DFT results

When AgAu₂O₄ (space group I4₁/a, #88) is calculated with r2SCAN and HSE06, the frequency of the strongest IR mode is 613 1/cm, the absolute infrared intensity of the most intense band is 1070 km/mol, the summed IR intensity ΣI_IR is 2647 km/mol and the maximum polar LO phonon wavenumber is 672 1/cm.
When Li₂SnS₃ (space group C2/c, #15) is calculated with DFT (r2SCAN), the frequency of the strongest IR mode is 240 1/cm, the absolute infrared intensity of the most intense band is 373 km/mol, the summed IR intensity ΣI_IR is 3475 km/mol and the maximum polar LO phonon wavenumber is 384 1/cm.
We ran DFT (r2SCAN) on Sn₇GeO₁₆ (space group Immm, #71) and found that its frequency of the strongest IR mode is 455 1/cm, its absolute infrared intensity of the most intense band is 5988 km/mol, its summed IR intensity ΣI_IR is 18362 km/mol and its maximum polar LO phonon wavenumber is 764 1/cm.
When BaAl₂Sb₂O₇ (space group R32, #155) is calculated with DFT (r2SCAN), the frequency of the strongest IR mode is 724 1/cm, the absolute infrared intensity of the most intense band is 2625 km/mol, the summed IR intensity ΣI_IR is 7226 km/mol and the maximum polar LO phonon wavenumber is 1019 1/cm.
When Sr₃CaO₄ (space group Pm-3m, #221) is calculated with DFT (r2SCAN), the frequency of the strongest IR mode is 263 1/cm, the absolute infrared intensity of the most intense band is 2264 km/mol, the summed IR intensity ΣI_IR is 5182 km/mol and the maximum polar LO phonon wavenumber is 494 1/cm.
We ran r2SCAN+U and HSE06 on monoclinic FePO₄ and found that its frequency of the strongest IR mode is 1047 1/cm, its absolute infrared intensity of the most intense band is 1232 km/mol, its summed IR intensity ΣI_IR is 6775 km/mol and its maximum polar LO phonon wavenumber is 1241 1/cm.
When scheelite-type EuMoO₄ is calculated with PBEsol+U, the frequency of the strongest IR mode is 794 1/cm, the absolute infrared intensity of the most intense band is 2349 km/mol, the summed IR intensity ΣI_IR is 4208 km/mol and the maximum polar LO phonon wavenumber is 895 1/cm.
When jeppeite (K2Ti6O13) (space group C2/m) is calculated with DFT (r2SCAN), the frequency of the strongest IR mode is 423 1/cm, the absolute infrared intensity of the most intense band is 7227 km/mol, the summed IR intensity ΣI_IR is 37525 km/mol and the maximum polar LO phonon wavenumber is 955 1/cm.
We ran DFT (r2SCAN) on InGaF4 (space group Cmcm) and found that its frequency of the strongest IR mode is 529 1/cm, its absolute infrared intensity of the most intense band is 343 km/mol, its summed IR intensity ΣI_IR is 1704 km/mol and its maximum polar LO phonon wavenumber is 597 1/cm.
When YCuF₆ (space group R-3, #148) is calculated with r2SCAN and HSE06, the frequency of the strongest IR mode is 485 1/cm, the absolute infrared intensity of the most intense band is 1134 km/mol, the summed IR intensity ΣI_IR is 2724 km/mol and the maximum polar LO phonon wavenumber is 616 1/cm.
We ran DFT (r2SCAN) on Sr₃WN₄ (space group Pmn2₁, #31) and found that its frequency of the strongest IR mode is 656 1/cm, its absolute infrared intensity of the most intense band is 1953 km/mol, its summed IR intensity ΣI_IR is 7243 km/mol and its maximum polar LO phonon wavenumber is 886 1/cm.
When Ag₂BiAlS₄ (space group Pmn2₁, #31) is calculated with DFT (r2SCAN), the frequency of the strongest IR mode is 437 1/cm, the absolute infrared intensity of the most intense band is 1076 km/mol, the summed IR intensity ΣI_IR is 3335 km/mol and the maximum polar LO phonon wavenumber is 482 1/cm.
When ZrOSCl₆ (space group P2₁/c, #14) is calculated with r2SCAN+rVV10 and r2SCAN, the frequency of the strongest IR mode is 1137 1/cm, the absolute infrared intensity of the most intense band is 630 km/mol, the summed IR intensity ΣI_IR is 2876 km/mol and the maximum polar LO phonon wavenumber is 1157 1/cm.
When LiMgVO₄ (space group Cmcm, #63) is calculated with DFT (r2SCAN), the frequency of the strongest IR mode is 862 1/cm, the absolute infrared intensity of the most intense band is 954 km/mol, the summed IR intensity ΣI_IR is 4737 km/mol and the maximum polar LO phonon wavenumber is 985 1/cm.
We ran r2SCAN+rVV10 and r2SCAN on Ba₂MgBiSb (space group Cmc2₁, #36) and found that its frequency of the strongest IR mode is 222 1/cm, its absolute infrared intensity of the most intense band is 198 km/mol, its summed IR intensity ΣI_IR is 1009 km/mol and its maximum polar LO phonon wavenumber is 236 1/cm.
When CuGaSnSe4 (space group I-4) is calculated with r2SCAN+rVV10 and r2SCAN, the frequency of the strongest IR mode is 228 1/cm, the absolute infrared intensity of the most intense band is 414 km/mol, the summed IR intensity ΣI_IR is 1062 km/mol and the maximum polar LO phonon wavenumber is 258 1/cm.
We ran r2SCAN+rVV10 and r2SCAN on RbBSe₃ (space group P2₁/c, #14) and found that its frequency of the strongest IR mode is 539 1/cm, its absolute infrared intensity of the most intense band is 380 km/mol, its summed IR intensity ΣI_IR is 685 km/mol and its maximum polar LO phonon wavenumber is 664 1/cm.
When Bi₂Te₂Se (space group P2₁/m, #11) is calculated with r2SCAN+rVV10 and r2SCAN, the frequency of the strongest IR mode is 58 1/cm, the absolute infrared intensity of the most intense band is 970 km/mol, the summed IR intensity ΣI_IR is 2652 km/mol and the maximum polar LO phonon wavenumber is 167 1/cm.
When C₁₂H₁₈ (space group P-1, #2) is calculated with r2SCAN+rVV10 and r2SCAN, the frequency of the strongest IR mode is 2988 1/cm, the absolute infrared intensity of the most intense band is 166 km/mol, the summed IR intensity ΣI_IR is 990 km/mol and the maximum polar LO phonon wavenumber is 3124 1/cm.
When Ba(O₂)₂ (space group P2₁/c, #14) is calculated with r2SCAN and HSE06, the frequency of the strongest IR mode is 160 1/cm, the absolute infrared intensity of the most intense band is 96.9 km/mol, the summed IR intensity ΣI_IR is 602 km/mol and the maximum polar LO phonon wavenumber is 1216 1/cm.
We ran r2SCAN+rVV10 and r2SCAN on Cs₂HgI₄ (space group P2₁/m, #11) and found that its frequency of the strongest IR mode is 119 1/cm, its absolute infrared intensity of the most intense band is 52.8 km/mol, its summed IR intensity ΣI_IR is 287 km/mol and its maximum polar LO phonon wavenumber is 143 1/cm.
We ran r2SCAN+rVV10 and r2SCAN on HfZrS6 (space group Pm) and found that its frequency of the strongest IR mode is 245 1/cm, its absolute infrared intensity of the most intense band is 677 km/mol, its summed IR intensity ΣI_IR is 1848 km/mol and its maximum polar LO phonon wavenumber is 537 1/cm.
When Cu₂FeF₉ (space group P-3m1, #164) is calculated with r2SCAN+U and HSE06, the frequency of the strongest IR mode is 559 1/cm, the absolute infrared intensity of the most intense band is 3300 km/mol, the summed IR intensity ΣI_IR is 6116 km/mol and the maximum polar LO phonon wavenumber is 686 1/cm.
We ran DFT (r2SCAN) on ZnO (space group R3m, #160) and found that its frequency of the strongest IR mode is 395 1/cm, its absolute infrared intensity of the most intense band is 666 km/mol, its summed IR intensity ΣI_IR is 1011 km/mol and its maximum polar LO phonon wavenumber is 564 1/cm. When ZnO (wurtzite, P63mc) is measured, the zone-centre LO phonon is 583 cm⁻¹ (E1, bulk, Raman).
When zircon-type TaBO₄ is calculated with DFT (r2SCAN), the frequency of the strongest IR mode is 830 1/cm, the absolute infrared intensity of the most intense band is 3198 km/mol, the summed IR intensity ΣI_IR is 7988 km/mol and the maximum polar LO phonon wavenumber is 1164 1/cm.
When Ba₂SrCaS₄ (space group P2/m, #10) is calculated with r2SCAN+rVV10 and r2SCAN, the frequency of the strongest IR mode is 167 1/cm, the absolute infrared intensity of the most intense band is 682 km/mol, the summed IR intensity ΣI_IR is 3115 km/mol and the maximum polar LO phonon wavenumber is 292 1/cm.
We ran DFT (r2SCAN) on K2Ca2(CO3)3 (space group R3) and found that its frequency of the strongest IR mode is 1444 1/cm, its absolute infrared intensity of the most intense band is 3196 km/mol, its summed IR intensity ΣI_IR is 9934 km/mol and its maximum polar LO phonon wavenumber is 1531 1/cm.
We ran DFT (r2SCAN) on YSc(AsO₄)₂ (space group I-4m2, #119) and found that its frequency of the strongest IR mode is 775 1/cm, its absolute infrared intensity of the most intense band is 2888 km/mol, its summed IR intensity ΣI_IR is 9164 km/mol and its maximum polar LO phonon wavenumber is 956 1/cm.
When Y2Cu2O2SeS (space group P4mm) is calculated with DFT (r2SCAN), the frequency of the strongest IR mode is 381 1/cm, the absolute infrared intensity of the most intense band is 2634 km/mol, the summed IR intensity ΣI_IR is 5244 km/mol and the maximum polar LO phonon wavenumber is 590 1/cm.
When RbVOF₃ (space group Pbam, #55) is calculated with r2SCAN+U and HSE06, the frequency of the strongest IR mode is 496 1/cm, the absolute infrared intensity of the most intense band is 440 km/mol, the summed IR intensity ΣI_IR is 1936 km/mol and the maximum polar LO phonon wavenumber is 1058 1/cm.
We ran r2SCAN+U+rVV10 and HSE06 on molysite (FeCl₃) and found that its frequency of the strongest IR mode is 246 1/cm, its absolute infrared intensity of the most intense band is 448 km/mol, its summed IR intensity ΣI_IR is 966 km/mol and its maximum polar LO phonon wavenumber is 346 1/cm.
We ran r2SCAN+rVV10 and r2SCAN on Ag₂SiSe₃ (space group Cmc2₁, #36) and found that its frequency of the strongest IR mode is 308 1/cm, its absolute infrared intensity of the most intense band is 414 km/mol, its summed IR intensity ΣI_IR is 1384 km/mol and its maximum polar LO phonon wavenumber is 472 1/cm.